Calculated properties

strontium hydride SrH2 in Fm-3m, no. 225
functional: r2SCAN meta-GGA
Poisson's ratio (Voigt–Reuss–Hill average): 0.210
longitudinal sound speed in the polycrystalline material: 4.951 km s⁻¹
S-wave velocity of the polycrystalline material: 2.999 km s⁻¹
Debye temperature from elastic constants: 385.6 K

HfPt2S3Se3 in Cm
functional: optB88-vdW
remark: doubtful: it includes the strain energy of another functional's geometry
ΔEf: -0.76 eV atom⁻¹

In4SSeTe4 in Pm, no. 6
functional: LAK
remark: doubtful: it includes the strain energy of another functional's geometry
ΔEf: -0.42 eV atom⁻¹

cadmium magnesium sulfide CdMgS2 in Pmn21, no. 31, ε = +2.4% along [001], all other strain components zero
functional: r2SCAN meta-GGA
remark: without LO-TO splitting
highest phonon wavenumber at q = 0 (without LO–TO splitting): 340 cm^-1

scandium titanium carbide Sc2Ti4C3 in C2/m, no. 12
functional: PET-MAD-S 1.6 (machine-learned potential)
cell volume per atom: 14.6 Å³ per atom

C2Si3 in Cm
functional: PET-OMat-S (machine-learned potential)
remark: without LO-TO splitting
highest phonon wavenumber at q = 0 (without LO–TO splitting): 977 cm^-1

Na2LaO6I in R-3, no. 148, (11-20) biaxial strain, ε = -1%
functional: DFT (PBEsol)
energy relative to the unstrained structure: 1.518 meV per atom
mean in-plane normal stress in the tension-positive convention: -1.786 GPa

Nb3VC2N2 in Pmm2
functional: PET-OMat-S (machine-learned potential)
cell volume per atom: 10.8 Å³ per atom

RuRh3Al4 in Pmmm
functional: WC
cell volume per atom: 13.3 Å³ per atom

barium calcium magnesium telluride BaCaMgTe3 in Cmcm, no. 63, (100) biaxial strain, ε = -3%
functional: HSEsol
theoretical energy band gap: 1.98 eV

hafnium zirconium titanium silicide Hf2ZrTiSi2 in Fmm2, no. 42
functional: DFT (PBEsol)
cell volume per atom: 17.6 Å³ per atom

Ag2Ga2SeTe3 in C2, no. 5
functional: AM05
remark: doubtful: it includes the strain energy of another functional's geometry
ΔEf: -0.28 eV atom⁻¹

TaSbO5 in P4/n, no. 85
functional: DD-r²SCANH+SOC
theoretical energy band gap: 4.97 eV

ZrGe2 in Fddd
functional: SCAN
density of states N(E) averaged over approximately EF ± 0.2 eV: 0.313 states/eV per atom

ZnHgGe2O6 in R3, no. 146
functional: r2SCAN meta-GGA
cell volume per atom: 10.1 Å³ per atom

CaGa2 in P63/mmc
functional: r2SCAN meta-GGA
density of states N(E) averaged over approximately EF ± 0.4 eV: 0.128 states/eV per atom

TaNbSi3As in Cm, no. 8
functional: r2SCAN meta-GGA
mean first-shell distance ⟨R⟩ for the Si site: 2.693 angstrom

zinc thallium tin arsenide ZnTl2SnAs4 in I-42m, no. 121, at the lattice parameters of ZnIn2SnAs4
functional: r2SCAN meta-GGA
mean nearest-neighbour (NN) spacing: 2.524 angstrom
Tl-site bond length averaged over the 4 nearest neighbours: 2.662 angstrom

intermetallic InPd2Cu in Fm-3m, no. 225
functional: DFT-LDA
density of states N(E) averaged over approximately EF ± 0.2 eV: 0.400 states/eV per atom
Fermi velocity averaged over the Fermi surface: 8.060 10⁵ m/s

intermetallic CaMgYZn in P4mm, no. 99
functional: LDA (VWN)
remark: doubtful
density of states N(E) averaged over approximately EF ± 0.2 eV: 0.876 states/eV per atom

barium strontium lanthanum oxide BaSr2La4O9 in R3, no. 146
functional: MACE-MPA-0 (machine-learned potential)
second-order elastic constant C44: 11.95 GPa
highest Gamma-point phonon wavenumber of the calculated cell: 582.5 cm^-1
formation energy referenced to the R3 phases of Ba3La4O9 and Sr3La4O9: -0.232 meV per atom
Poisson's ratio (Voigt–Reuss–Hill average): 0.380
longitudinal sound speed in the polycrystalline material: 4.563 km s⁻¹
S-wave velocity of the polycrystalline material: 2.007 km s⁻¹

CrFeCoPb in F-43m, on the lattice of CrFeCoGe
functional: HISS
theoretical energy band gap: 0.00 eV

Au3AsTe4 in I-42m, no. 121, (001) biaxial strain, ε = +1.5%
functional: v2-sregTM
density of states N(E) averaged over approximately EF ± 0.2 eV: 0.447 states/eV per atom

copper gallium oxide CuGa5O8 in F-43m, no. 216
functional: DFT (PBEsol)
net magnetization: 0.01 μ_B/atom